Computed values

At the rev-vdW-DF2 level, CH2OH adsorbed on Ru(0001) precovered with 1.9 (Cp) per nm² (1.59 nm² cell) (remark: this method missed its lab check on clean surfaces) shows a formation energy E$_f$ with respect to gaseous CH$_4$, H$_2$O and H$_2$ of 0.95 eV.
At the r2SCAN+rVV10//rev-vdW-DF2 level, the CH$_2$CH$_2$I adsorbate on Ir(111) with an existing adlayer of 1.9 C5H4Me per nm² (1.61 nm² of surface per periodic cell) (remark: the same calculation in rev-vdW-DF2 missed its lab check on clean surfaces) shows a formation energy E$_f$ with respect to gaseous CH$_4$, HI and H$_2$ of 0.63 eV.
At the hybrid DFT (HSE06) level, gallium vacancy in the vicinity of the interface between a pseudomorphic Al$_{0.25}$Ga$_{0.75}$N layer and GaN(0001) (1.6 Å into the GaN from interface 2, the N face, (000-1), of GaN against Al0.25Ga0.75N, at a site bonded to 4 N, Fermi level at the VBM of GaN, against α-Ga) (remark: one site in one model; a hybrid's energy for a metal is a doubtful reference; not checked against measurements) shows an E^f (q = 0) of 7.89 eV, an E^f (q = -1) of 9.22 eV, an E^f (q = -2) of 11.03 eV and an E^f (q = -3) of 13.26 eV.
According to RPBE//rev-vdW-DF2, the HCOO adsorbate on Rh(211) with an existing adlayer of 1.7 C5H4Me per nm² (1.78 nm² of surface per periodic cell) (remark: the same calculation in rev-vdW-DF2 missed its lab check on clean surfaces; the layer has a lower arrangement that the search missed) has a formation energy E$_f$ with respect to gaseous H$_2$O, CH$_4$ and H$_2$ of 1.31 eV.
According to DFT (r2SCAN), interstitial O in the SiO$_2$/Si(111) interface region (2.9 Å into the amorphous SiO2 from interface 1, bonded to 1 O + 1 Si at charge 0, bonded to 2 Si at charge -2, Fermi level at the VBM of Si, against O2 molecules) (remark: one site in one model; includes a wider rearrangement of the stack; not checked against measurements) has an E^f (q = -2) of 0.83 eV.
At the RPBE//rev-vdW-DF2 level, CHCHCHCHCHC/RuAl(110) with mixed Al/Ru termination (remark: the same calculation in rev-vdW-DF2 missed its lab check) shows a formation energy with CH$_4$(g) and H$_2$(g) as reference states of 7.56 eV.
According to rev-vdW-DF2, atomic H on Co–Si-terminated CoSi(100) in the presence of 15.4 preadsorbed H per nm² (1.56 nm² of surface per periodic cell) (remark: this method missed its lab check on clean surfaces) has an E$_f$ [reference species: H$_2$(g)] of -0.04 eV.
At the DFT (r2SCAN) level, a Si vacancy near the interface of SiO2 on 4H-SiC(11-20) (0.7 Å into the 4H-SiC from interface 2, at a site bonded to 3 C + 1 O, Fermi level at the VBM of 4H-SiC, against Si) (remark: one site in one model; the defect moves or rebonds away from this site; includes a wider rearrangement of the stack; its rebonding leaves an atom further out short of a bond; not checked against measurements) shows an E^f (q = -1) of 5.55 eV.
According to HISS, a Si vacancy near the interface of a HfO$_2$/SiO$_2$ stack on Si(001) (7.2 Å into the Si from interface 1 (upper Si(001) face against SiO$_2$), 4 Si-bonded site, E$_F$ at VBM(Si), Si reservoir) (remark: one site in one model; a nearby site is lower; a lower state of another sort isn't counted; not checked against measurements) has an E^f (q = +2) of 4.25 eV, an E^f (q = +1) of 4.22 eV and an E^f (q = 0) of 4.77 eV.
According to RPBE//rev-vdW-DF2, atomic H on Si-precovered Mo(321) (5.4 Si/nm²) (1.11 nm² of surface per periodic cell) (remark: the same calculation in rev-vdW-DF2 missed its lab check on clean surfaces) has an E$_f$ [reference species: H$_2$(g)] of -0.51 eV and an adsorption energy difference from the bare surface (positive if weaker) of 0.18 eV.
According to hybrid DFT (HSE06), interstitial O in amorphous In-Zn oxide (In:Zn = 2:1) (mean over 5 sites with 2 In + 2 Zn around the defect's anion, Fermi level at the conduction band minimum, against ½O2) (remark: a learned potential made the glass; not checked against measurements, and a related check on crystals missed) has a defect formation energy E^f[X^q] for q = -2 of -0.42 eV.
At the optB88-vdW//rev-vdW-DF2 level, N* on Si-terminated CoSi$_2$(111) pre-covered with 9.9 N nm⁻² (1.12 nm² of surface per periodic cell) (remark: the same calculation in rev-vdW-DF2 missed its lab check on clean surfaces; the surface itself rearranges; the layer rearranges into a higher form than its reference, and a lower one may exist; may include a further rebuilding of the surface) shows a formation energy with NH$_3$(g) and H$_2$(g) as reference states of 0.12 eV and an adsorption energy difference from the bare surface (positive if weaker) of -1.03 eV.